Calculated properties

According to GFN1-xTB (tight binding), VRh8 (I4/mmm, tetragonal) has a shear modulus (Hill average) of 106.1 GPa, a Young's modulus (Hill average) of 268.4 GPa, an elastic constant C11 of 331.8 GPa, an elastic constant C12 of 98.64 GPa, an elastic constant C13 of 137.4 GPa and an elastic constant C33 of 303.3 GPa.